Pb<sub>8</sub>S<sub>7</sub>Se (space group Cmmm, no. 65), neutral Pb-on-S antisite (Pb<sub>S</sub>) (site 1 of 3), 32-atom cell by DFT-PBEsol → calculated E<sub>LUMO</sub> − E<sub>HOMO</sub> 0.000 eV
CaAu<sub>2</sub>In (space group Fm-3m, no. 225), substitutional Hg impurity at the Au site (Hg<sub>Au</sub>), 1 in 16 by DFT-r2SCAN → substitution energy 0.39 eV
CuAlSTe (space group I2<sub>1</sub>2<sub>1</sub>2<sub>1</sub>, no. 24), substitutional As impurity at the S site (As<sub>S</sub>), 1 in 8 by DFT-HSE06 (remark: doubtful: it includes the strain energy of another functional's geometry) → substitution energy 2.02 eV
VW<sub>2</sub>Ge<sub>3</sub>Si<sub>3</sub> (space group I4mm, no. 107) by r2SCAN+SOC → DOS within ~0.2 eV of E<sub>F</sub> 0.287 states/eV per atom
tetragonal Hg1 Sn1 Te4 Tl2 (space group I-42m), (100) surface plane, 12.6 Å thin film by HISS+SOC → electron affinity (EA) 4.57 eV
Ti<sub>4</sub>CP<sub>2</sub>N (space group P-3m1, no. 164) by DFT-PBEsol → lowest zone-center optical phonon frequency (negative if imaginary) 163.2 cm^-1
WCo<sub>2</sub>Pt (100) (space group I-4m2, no. 119), 3.7 Å film by DFT-PBEsol → calculated energy gap 0.00 eV
CsRbH<sub>2</sub>Cl<sub>4</sub> (100) (space group I422, no. 97), 3.6 Å film by DFT (LDA) → electron affinity (EA) 1.93 eV